First-principles data

We ran r²SCAN on tetragonal ZrNi2P2 (No. 139) and found that its phonon free energy Fph(50 K) is 42 meV atom⁻¹, its phonon free energy Fph(100 K) is 40 meV atom⁻¹, its phonon free energy Fph(200 K) is 26 meV atom⁻¹, its phonon free energy Fph(298 K) is 2 meV atom⁻¹, its phonon free energy Fph(600 K) is -112 meV atom⁻¹ and its phonon free energy Fph(1000 K) is -321 meV atom⁻¹.

We ran r²SCAN on cubic Ba4AgSb3O12 (No. 229) and found that its phonon free energy Fph(50 K) is 51 meV atom⁻¹, its phonon free energy Fph(100 K) is 48 meV atom⁻¹, its phonon free energy Fph(200 K) is 33 meV atom⁻¹, its phonon free energy Fph(298 K) is 10 meV atom⁻¹, its phonon free energy Fph(600 K) is -100 meV atom⁻¹ and its phonon free energy Fph(1000 K) is -304 meV atom⁻¹.

We ran r2SCAN+rVV10 on orthorhombic PrIn2Cl5 (No. 62) and found that its phonon free energy Fph(50 K) is 20 meV atom⁻¹, its phonon free energy Fph(100 K) is 12 meV atom⁻¹, its phonon free energy Fph(200 K) is -17 meV atom⁻¹, its phonon free energy Fph(298 K) is -58 meV atom⁻¹, its phonon free energy Fph(600 K) is -227 meV atom⁻¹ and its phonon free energy Fph(1000 K) is -511 meV atom⁻¹.

We ran r2SCAN+U on hexagonal KMn(CO3)F (No. 188) and found that its phonon free energy Fph(50 K) is 80 meV atom⁻¹, its phonon free energy Fph(100 K) is 78 meV atom⁻¹, its phonon free energy Fph(200 K) is 65 meV atom⁻¹, its phonon free energy Fph(298 K) is 44 meV atom⁻¹, its phonon free energy Fph(600 K) is -53 meV atom⁻¹ and its phonon free energy Fph(1000 K) is -234 meV atom⁻¹.

When Ba3LaBiS6 (R-3c) is calculated with r2SCAN+rVV10, the phonon free energy Fph(50 K) is 26 meV atom⁻¹, the phonon free energy Fph(100 K) is 21 meV atom⁻¹, the phonon free energy Fph(200 K) is -3 meV atom⁻¹, the phonon free energy Fph(298 K) is -37 meV atom⁻¹, the phonon free energy Fph(600 K) is -186 meV atom⁻¹ and the phonon free energy Fph(1000 K) is -442 meV atom⁻¹.

We ran r2SCAN+rVV10 on orthorhombic CaLaAgTe2Se (No. 63) and found that its phonon free energy Fph(50 K) is 18 meV atom⁻¹, its phonon free energy Fph(100 K) is 11 meV atom⁻¹, its phonon free energy Fph(200 K) is -18 meV atom⁻¹, its phonon free energy Fph(298 K) is -58 meV atom⁻¹, its phonon free energy Fph(600 K) is -228 meV atom⁻¹ and its phonon free energy Fph(1000 K) is -512 meV atom⁻¹.

We ran r²SCAN on BaSrMgWO6 (F-43m) and found that its phonon free energy Fph(50 K) is 60 meV atom⁻¹, its phonon free energy Fph(100 K) is 58 meV atom⁻¹, its phonon free energy Fph(200 K) is 46 meV atom⁻¹, its phonon free energy Fph(298 K) is 26 meV atom⁻¹, its phonon free energy Fph(600 K) is -71 meV atom⁻¹ and its phonon free energy Fph(1000 K) is -257 meV atom⁻¹.

We ran r2SCAN+rVV10 on cubic Cs3BiSe3 (No. 198) and found that its phonon free energy Fph(50 K) is 12 meV atom⁻¹, its phonon free energy Fph(100 K) is 1 meV atom⁻¹, its phonon free energy Fph(200 K) is -37 meV atom⁻¹, its phonon free energy Fph(298 K) is -87 meV atom⁻¹, its phonon free energy Fph(600 K) is -285 meV atom⁻¹ and its phonon free energy Fph(1000 K) is -607 meV atom⁻¹.

When cubic CuSc5Te8 (No. 216) is calculated with r2SCAN+rVV10, the phonon free energy Fph(50 K) is 24 meV atom⁻¹, the phonon free energy Fph(100 K) is 17 meV atom⁻¹, the phonon free energy Fph(200 K) is -8 meV atom⁻¹, the phonon free energy Fph(298 K) is -44 meV atom⁻¹, the phonon free energy Fph(600 K) is -200 meV atom⁻¹ and the phonon free energy Fph(1000 K) is -467 meV atom⁻¹.

When orthorhombic CsHoCoSe3 (No. 63) is calculated with r2SCAN+rVV10, the phonon free energy Fph(50 K) is 22 meV atom⁻¹, the phonon free energy Fph(100 K) is 16 meV atom⁻¹, the phonon free energy Fph(200 K) is -11 meV atom⁻¹, the phonon free energy Fph(298 K) is -49 meV atom⁻¹, the phonon free energy Fph(600 K) is -209 meV atom⁻¹ and the phonon free energy Fph(1000 K) is -481 meV atom⁻¹.

We ran r2SCAN+rVV10 on orthorhombic Ca2MgBiSb (No. 36) and found that its phonon free energy Fph(50 K) is 25 meV atom⁻¹, its phonon free energy Fph(100 K) is 19 meV atom⁻¹, its phonon free energy Fph(200 K) is -6 meV atom⁻¹, its phonon free energy Fph(298 K) is -41 meV atom⁻¹, its phonon free energy Fph(600 K) is -194 meV atom⁻¹ and its phonon free energy Fph(1000 K) is -456 meV atom⁻¹.

We ran r2SCAN+U on Sr3Fe3SbSi2O14 (P321) and found that its phonon free energy Fph(50 K) is 72 meV atom⁻¹, its phonon free energy Fph(100 K) is 70 meV atom⁻¹, its phonon free energy Fph(200 K) is 60 meV atom⁻¹, its phonon free energy Fph(298 K) is 42 meV atom⁻¹, its phonon free energy Fph(600 K) is -46 meV atom⁻¹ and its phonon free energy Fph(1000 K) is -218 meV atom⁻¹.

We ran r²SCAN on rhombohedral MgPdF6 (No. 148) and found that its phonon free energy Fph(50 K) is 60 meV atom⁻¹, its phonon free energy Fph(100 K) is 59 meV atom⁻¹, its phonon free energy Fph(200 K) is 49 meV atom⁻¹, its phonon free energy Fph(298 K) is 31 meV atom⁻¹, its phonon free energy Fph(600 K) is -61 meV atom⁻¹ and its phonon free energy Fph(1000 K) is -239 meV atom⁻¹.

We ran r²SCAN on trigonal CaCd2As2 (No. 164) and found that its phonon free energy Fph(50 K) is 22 meV atom⁻¹, its phonon free energy Fph(100 K) is 17 meV atom⁻¹, its phonon free energy Fph(200 K) is -8 meV atom⁻¹, its phonon free energy Fph(298 K) is -45 meV atom⁻¹, its phonon free energy Fph(600 K) is -201 meV atom⁻¹ and its phonon free energy Fph(1000 K) is -467 meV atom⁻¹.

When hexagonal Ca(BF4)3 (No. 176) is calculated with r²SCAN, the phonon free energy Fph(50 K) is 74 meV atom⁻¹, the phonon free energy Fph(100 K) is 71 meV atom⁻¹, the phonon free energy Fph(200 K) is 57 meV atom⁻¹, the phonon free energy Fph(298 K) is 37 meV atom⁻¹, the phonon free energy Fph(600 K) is -61 meV atom⁻¹ and the phonon free energy Fph(1000 K) is -243 meV atom⁻¹.

When ZnWF6 (R-3) is calculated with r2SCAN+U, the phonon free energy Fph(50 K) is 48 meV atom⁻¹, the phonon free energy Fph(100 K) is 45 meV atom⁻¹, the phonon free energy Fph(200 K) is 30 meV atom⁻¹, the phonon free energy Fph(298 K) is 7 meV atom⁻¹, the phonon free energy Fph(600 K) is -105 meV atom⁻¹ and the phonon free energy Fph(1000 K) is -311 meV atom⁻¹.